Formula	System	Functional	Remark	Result
formation of [WO2(C2HO4)(C2H2O4)(OH)(H2O)] from [WO(C2O4)(OH)2(H2O)] and C2H2O4 in aqueous solution	ligand, in any protonation state: oxalate	PBE0-D3(BJ)/SMD//B3LYP-D4 with no outer waters	not checked against measurements, and ωB97M-V/SMD's mean absolute error on binding constants is 8.1 log units	log10 of the equilibrium constant at 25 °C -6.9
aqueous-phase ligand exchange between [WO(O2)2(H2O)2] and H2O2 yielding [WO(HO2)(H2O2)(O2)(OH)] + H2O	ligand, in any protonation state: peroxide	ωB97M-V/SMD//B3LYP-D4 with 12 explicit outer waters	not checked against measurements, and ωB97M-V/SMD's mean absolute error on binding constants is 1.8 log units	log10 of the equilibrium constant at 25 °C -4.4; standard Gibbs energy of reaction at 25 °C 25.2 kJ/mol
[TiO(C2O4)(OH)2]²⁻(aq) + C2H2O4(aq) ⇌ [Ti(C2O4)2(OH)2]²⁻(aq) + H2O	ligand, in any protonation state: oxalate	ωB97M-V/SMD//B3LYP-D4 with 12 explicit outer waters plus a DLPNO-CCSD(T) correction found without them	not checked against measurements, and ωB97M-V/SMD's mean absolute error on binding constants is 1.8 log units	log10 of the equilibrium constant at 25 °C 10.2
formation of [WO2(C3H3O4)(OH)(H2O)] from [WO2(OH)2(H2O)2] and C3H4O4 in aqueous solution with release of 2 H2O	ligand, in any protonation state: malonate	LC-ωPBE-D3(BJ)/SMD//B3LYP-D4 with no outer waters	not checked against measurements, and ωB97M-V/SMD's mean absolute error on binding constants is 8.1 log units	log10 of the equilibrium constant at 25 °C 2.2
the aqueous equilibrium [Sn(OH)4(H2O)2] + C3H4O4 ⇌ [Sn(C3H2O4)(OH)2(H2O)2] + 2 H2O	ligand, in any protonation state: malonate	LC-ωPBE-D3(BJ)/SMD//B3LYP-D4 with no outer waters	not checked against measurements, and ωB97M-V/SMD's mean absolute error on binding constants is 8.1 log units	log10 of the equilibrium constant at 25 °C 6.8
reaction of [VOF(OH)(H2O)3]⁺ with HF in water to give [VOF2(H2O)3]⁺ and H2O	-	PBE0-D3(BJ)/SMD//B3LYP-D4 with no outer waters	not checked against measurements, and ωB97M-V/SMD's mean absolute error on binding constants is 8.1 log units	log10 of the equilibrium constant at 25 °C 0.7
the aqueous equilibrium [Sb(OH)3] + C2H5NO2 ⇌ [Sb(C2H4NO2)(OH)2(H2O)]	ligand, in any protonation state: glycinate	r²SCAN-D4/SMD//B3LYP-D4 with no outer waters	not checked against measurements, and ωB97M-V/SMD's mean absolute error on binding constants is 8.1 log units	log10 of the equilibrium constant at 25 °C -3.3
ligand-exchange equilibrium [Zr(OH)2(H2O)6]²⁺ + C2H8O7P2 ⇌ [Zr(C2H6O7P2)(H2O)6]²⁺ + 2 H2O in water	ligand, in any protonation state: 1-hydroxyethane-1,1-diphosphonate	r²SCAN-D4/SMD//B3LYP-D4 with no outer waters	not checked against measurements, and ωB97M-V/SMD's mean absolute error on binding constants is 8.1 log units	log10 of the equilibrium constant at 25 °C 14.6
aqueous-phase ligand exchange between [SnF2(OH)2(H2O)2] and HF yielding [SnF3(OH)(H2O)2] + H2O	-	ωB97M-V/SMD//B3LYP-D4 with no outer waters	not checked against measurements, and ωB97M-V/SMD's mean absolute error on binding constants is 8.1 log units	log10 of the equilibrium constant at 25 °C 6.1; standard Gibbs energy of reaction at 25 °C -34.8 kJ/mol
the aqueous equilibrium [WOF6]²⁻ + HF ⇌ [WF7(OH)]²⁻	-	ωB97M-V/SMD//B3LYP-D4 with 12 explicit outer waters plus a DLPNO-CCSD(T) correction found without them	not checked against measurements, and ωB97M-V/SMD's mean absolute error on binding constants is 1.8 log units	log10 of the equilibrium constant at 25 °C -20.1
aqueous-phase ligand exchange between [NbO(OH)3(H2O)2] and H2O2 yielding [NbO(O2)(OH)(H2O)3] + H2O	ligand, in any protonation state: peroxide	PBE0-D3(BJ)/SMD//B3LYP-D4 with no outer waters	not checked against measurements, and ωB97M-V/SMD's mean absolute error on binding constants is 8.1 log units	log10 of the equilibrium constant at 25 °C 2.8
the aqueous equilibrium [Ge(OH)4] + C2H5NO2 ⇌ [Ge(C2H4NO2)(OH)3(H2O)]	ligand, in any protonation state: glycinate	r²SCAN-D4/SMD//B3LYP-D4 with 12 explicit outer waters	not checked against measurements, and ωB97M-V/SMD's mean absolute error on binding constants is 1.8 log units	log10 of the equilibrium constant at 25 °C 0.3
aqueous-phase ligand exchange between [Sb(OH)3] and C2H8O7P2 yielding [Sb(C2H6O7P2)(OH)(H2O)] + H2O	ligand, in any protonation state: 1-hydroxyethane-1,1-diphosphonate	r²SCAN-D4/SMD//B3LYP-D4 with no outer waters	not checked against measurements, and ωB97M-V/SMD's mean absolute error on binding constants is 8.1 log units	log10 of the equilibrium constant at 25 °C 6.2
the aqueous equilibrium [Zr(OH)2(H2O)6]²⁺ + NH2OH ⇌ [Zr(NH2O)(OH)(H2O)5]²⁺ + 2 H2O	ligand, in any protonation state: hydroxylamine	ωB97M-V/C-PCM//B3LYP-D4 with no outer waters	not checked against measurements, and ωB97M-V/SMD's mean absolute error on binding constants is 8.1 log units	log10 of the equilibrium constant at 25 °C 7.5
the aqueous equilibrium [CrO2F3]⁻ + HF ⇌ [CrOF4(OH)]⁻	-	PBE0-D3(BJ)/SMD//B3LYP-D4 with no outer waters	not checked against measurements, and ωB97M-V/SMD's mean absolute error on binding constants is 8.1 log units	log10 of the equilibrium constant at 25 °C -21.3
formation of [Sn(C2H6O7P2)(OH)2(H2O)2] from [Sn(OH)4(H2O)2] and C2H8O7P2 in aqueous solution with release of 2 H2O	ligand, in any protonation state: 1-hydroxyethane-1,1-diphosphonate	PBE0-D3(BJ)/SMD//B3LYP-D4 with 12 explicit outer waters	not checked against measurements, and ωB97M-V/SMD's mean absolute error on binding constants is 1.8 log units	log10 of the equilibrium constant at 25 °C 6.1
reaction [BF(OH)3]⁻ + HF ⇌ [BF2(OH)2]⁻ + H2O in aqueous solution	-	LC-ωPBE-D3(BJ)/SMD//B3LYP-D4 with no outer waters	not checked against measurements, and ωB97M-V/SMD's mean absolute error on binding constants is 8.1 log units	log10 of the equilibrium constant at 25 °C 9.1
aqueous equilibrium [Hf(OH)2(H2O)6]²⁺ + Cl⁻ + H⁺ ⇌ [HfCl(OH)(H2O)6]²⁺ + H2O	-	ωB97M-V/SMD//B3LYP-D4 with 12 explicit outer waters	not checked against measurements, and ωB97M-V/SMD's mean absolute error on binding constants is 1.8 log units	log10 of the equilibrium constant at 25 °C -0.8; standard Gibbs energy of reaction at 25 °C 4.6 kJ/mol
the aqueous equilibrium [Si(C2H4NO2)(OH)4]⁻ + C2H5NO2 ⇌ [Si(C2H4NO2)2(OH)3]⁻ + H2O	ligand, in any protonation state: glycinate	ωB97M-V/C-PCM//B3LYP-D4 with no outer waters	not checked against measurements, and ωB97M-V/SMD's mean absolute error on binding constants is 8.1 log units	log10 of the equilibrium constant at 25 °C -2.9
ligand exchange [TaO(OH)3(H2O)2] + HSO4⁻ + H⁺ → [Ta(SO4)(OH)3(H2O)2] + H2O in water	ligand, in any protonation state: sulfate	PBE0-D3(BJ)/SMD//B3LYP-D4 with no outer waters and a literature proton hydration energy	not checked against measurements, and ωB97M-V/SMD's mean absolute error on binding constants is 8.1 log units	log10 of the equilibrium constant at 25 °C 8.9
1:1 reaction of aqueous [MoO2F4]²⁻ with dissolved HF yielding [MoOF5(OH)]²⁻	-	ωB97M-V/SMD//B3LYP-D4 with 12 explicit outer waters	not checked against measurements, and ωB97M-V/SMD's mean absolute error on binding constants is 1.8 log units	log10 of the equilibrium constant at 25 °C -16.8; standard Gibbs energy of reaction at 25 °C 96.1 kJ/mol
reaction [MoO2(O2)(OH)]⁻ + H2O2 ⇌ [MoO(O2)2(OH)]⁻ + H2O in aqueous solution	ligand, in any protonation state: peroxide	ωB97M-V/C-PCM//B3LYP-D4 with no outer waters	not checked against measurements, and ωB97M-V/SMD's mean absolute error on binding constants is 8.1 log units	log10 of the equilibrium constant at 25 °C 5.2
aqueous equilibrium [VO(OH)3] + H3PO4 + H2O ⇌ [VO2(H2PO4)(H2O)3]	ligand, in any protonation state: phosphate	r²SCAN-D4/SMD//B3LYP-D4 with no outer waters	not checked against measurements, and ωB97M-V/SMD's mean absolute error on binding constants is 8.1 log units	log10 of the equilibrium constant at 25 °C -3.9
reaction [TaO(OH)4(H2O)]⁻ + H3PO4 ⇌ [Ta(HPO4)(OH)4(H2O)]⁻ + H2O in aqueous solution	ligand, in any protonation state: phosphate	r²SCAN-D4/SMD//B3LYP-D4 with no outer waters	not checked against measurements, and ωB97M-V/SMD's mean absolute error on binding constants is 8.1 log units	log10 of the equilibrium constant at 25 °C 13.7